Computed values

formula & symmetry & case & theory & remark & result \\
\hline
Pd2B & Pnnm & - & HISS & - & DOS within ~0.4 eV of E_F 0.190 states/eV per atom \\
Hf9Se2S16 & C2/m & middle pair & r2SCAN+D3(BJ) & - & pair association energy (negative favors association) -0.012 eV \\
Sc3VRu4(110) surface & P4/mmm & slab thickness = 8.8 Å & r2SCAN+SOC & - & DOS within ~0.2 eV of E_F 0.784 states/eV per atom \\
tetragonal thallium monosulfide & I4/mcm & Cd atom occupying a Tl lattice site (4-fold site), 1 of 16 replaced & DFT-PBEsol & - & substitution energy E_sub -0.38 eV \\
MgZn5Se2Te4 & P3m1 & neutral Se-on-Te antisite (site 4 of 4), 36-site supercell, all Δμ = 0 relative to the elemental phases & MACE-MPA-0+D3(BJ) (machine-learned potential) & - & E_form -0.56 eV \\
CrTa2NbC4 & R3m & Zr atom occupying a Nb lattice site, 1 of 4 replaced & r2SCAN+rVV10 & doubtful: it includes the strain energy of another functional's geometry & substitution energy E_sub -0.75 eV \\
Ti5Cr(100) surface & Cmmm & slab thickness = 8.9 Å & MACE-MPA-0 (machine-learned potential) & - & γ_surf 1.63 J/m2 \\
Ta2WGe6 & C222 & - & DFT-r2SCAN & - & mean atomic volume 15.7 Å³/atom \\